DFT results

| Formula | Symmetry | Theory | Alloy formation enthalpy from the Pmm2 parent compounds In3AlSb4 and In3AlAs4 [meV per atom] |
|---|---|---|---|
| In3AlSb2As2 | Pmm2, orthorhombic | PBE | 25.62 |